Simulation summary

| Crystal | Space group | Case | Functional | Largest eigenvalue of the κl tensor at 300 K (HSE06 + BTE) [W/mK] | Direction-averaged LTC in the isotopically pure limit at 300 K (phonon BTE at the HSE06 level) [W/mK] | 4ph share of the total scattering rate of heat-carrying phonons at 300 K (HSE06 phonon BTE) [%] | HSE06 BTE mean free path Λ50 at 50% thermal conductivity accumulation at 300 K [nm] | 300 K lattice thermal conductivity (LTC) along a from the Peierls–Boltzmann equation using HSE06 [W/mK] | Phononic thermal conductivity κph parallel to the crystallographic b axis at 300 K from the BTE at the HSE06 level [W/mK] |
|---|---|---|---|---|---|---|---|---|---|
| calcium pyroniobate (Ca2Nb2O7) | No. 2 | temperature: 300 | HSE06 | 3.44 | 2.50 | 10.6 | 14.5 | 2.52 | 3.26 |
| magnesium tetraboride (MgB4) | No. 62 | temperature: 300 | HSE06 | 17.83 | 16.30 | 9.1 | 31.0 | 13.16 | 17.83 |